First-principles data

Task: estimate the r2SCAN+rVV10 result for Ca2RhGa (space group R3m).
Answer: Rh 4d orbital occupancy per atom 8.7, barycentre of the filled part of the Rh 4d band referenced to the Fermi energy -2.40 eV, Ga 4s orbital occupancy per atom 1.5, barycentre of the filled part of the Ga 4s band referenced to the Fermi energy -6.73 eV, Ga 4p orbital occupancy per atom 2.5 and barycentre of the filled part of the Ga 4p band referenced to the Fermi energy -2.66 eV

Task: estimate the r2SCAN meta-GGA result for Ni3GaB (space group P6_3/mmc).
Answer: Ni 3d orbital occupancy per atom 8.8, barycentre of the filled part of the Ni 3d band referenced to the Fermi energy -2.08 eV, Ga 4s orbital occupancy per atom 1.3, barycentre of the filled part of the Ga 4s band referenced to the Fermi energy -7.30 eV, Ga 4p orbital occupancy per atom 2.5 and barycentre of the filled part of the Ga 4p band referenced to the Fermi energy -3.77 eV

Q: What does r2SCAN meta-GGA give for Hf3RhIr2Al3 (space group P-62m)?
A: The Hf 5d orbital occupancy per atom is 3.0, the barycentre of the filled part of the Hf 5d band referenced to the Fermi energy is -2.91 eV, the Rh 4d orbital occupancy per atom is 8.5, the barycentre of the filled part of the Rh 4d band referenced to the Fermi energy is -3.08 eV, the Ir 5d orbital occupancy per atom is 8.0 and the barycentre of the filled part of the Ir 5d band referenced to the Fermi energy is -3.36 eV.

Q: What does r2SCAN meta-GGA give for LaMnZn11 (space group C2/m)?
A: The La 5d orbital occupancy per atom is 3.4, the barycentre of the filled part of the La 5d band referenced to the Fermi energy is -2.17 eV, the La 4f orbital occupancy per atom is 0.2, the barycentre of the filled part of the La 4f band referenced to the Fermi energy is -1.81 eV, the Mn 3d orbital occupancy per atom is 5.8 and the barycentre of the filled part of the Mn 3d band referenced to the Fermi energy is -3.13 eV.

Q: What does r2SCAN meta-GGA give for ZrRhPdCu (space group F-43m)?
A: The Zr 4d orbital occupancy per atom is 2.9, the barycentre of the filled part of the Zr 4d band referenced to the Fermi energy is -3.33 eV, the Rh 4d orbital occupancy per atom is 8.4, the barycentre of the filled part of the Rh 4d band referenced to the Fermi energy is -2.83 eV, the Pd 4d orbital occupancy per atom is 9.2 and the barycentre of the filled part of the Pd 4d band referenced to the Fermi energy is -4.07 eV.

Task: estimate the r2SCAN meta-GGA result for TiCoRhZn (space group F-43m).
Answer: Zn 3d orbital occupancy per atom 9.9 and barycentre of the filled part of the Zn 3d band referenced to the Fermi energy -7.11 eV

Q: What does r2SCAN meta-GGA give for ScNiP (space group P21/m)?
A: The Sc 3d orbital occupancy per atom is 2.0, the barycentre of the filled part of the Sc 3d band referenced to the Fermi energy is -3.04 eV, the Ni 3d orbital occupancy per atom is 8.9, the barycentre of the filled part of the Ni 3d band referenced to the Fermi energy is -2.40 eV, the P 3p orbital occupancy per atom is 4.0 and the barycentre of the filled part of the P 3p band referenced to the Fermi energy is -4.72 eV.

Q: What does r2SCAN meta-GGA give for IrZn6 (space group Fm-3m)?
A: The Ir 5d orbital occupancy per atom is 8.6, the barycentre of the filled part of the Ir 5d band referenced to the Fermi energy is -3.51 eV, the Zn 3d orbital occupancy per atom is 10 and the barycentre of the filled part of the Zn 3d band referenced to the Fermi energy is -8.11 eV.

Q: What does r2SCAN meta-GGA give for Mn8Ge2B3 (space group Pmmn)?
A: The Mn 3d orbital occupancy per atom is 5.7, the barycentre of the filled part of the Mn 3d band referenced to the Fermi energy is -2.64 eV, the Ge 4s orbital occupancy per atom is 1.5, the barycentre of the filled part of the Ge 4s band referenced to the Fermi energy is -9.66 eV, the Ge 4p orbital occupancy per atom is 3.3 and the barycentre of the filled part of the Ge 4p band referenced to the Fermi energy is -4.00 eV.

Task: estimate the r2SCAN meta-GGA result for ScMn3Ge2 (space group P63/mmc).
Answer: Sc 3d orbital occupancy per atom 1.9, barycentre of the filled part of the Sc 3d band referenced to the Fermi energy -2.18 eV, Mn 3d orbital occupancy per atom 5.6, barycentre of the filled part of the Mn 3d band referenced to the Fermi energy -3.27 eV, Ge 4s orbital occupancy per atom 1.5 and barycentre of the filled part of the Ge 4s band referenced to the Fermi energy -9.33 eV

Task: estimate the r2SCAN meta-GGA result for TaCoIrPt (space group Pmmm).
Answer: Pt 5d orbital occupancy per atom 8.8 and barycentre of the filled part of the Pt 5d band referenced to the Fermi energy -4.66 eV

Q: What does r2SCAN+rVV10 give for C14H34CuN4O18S2 (space group P-1)?
A: The N 2p orbital occupancy per atom is 3.6, the barycentre of the filled part of the N 2p band referenced to the valence band edge Ev is -6.95 eV, the H 1s orbital occupancy per atom is 0.5, the barycentre of the filled part of the H 1s band referenced to the valence band edge Ev is -7.41 eV, the Cu 3d orbital occupancy per atom is 9.2 and the barycentre of the filled part of the Cu 3d band referenced to the valence band edge Ev is -2.02 eV.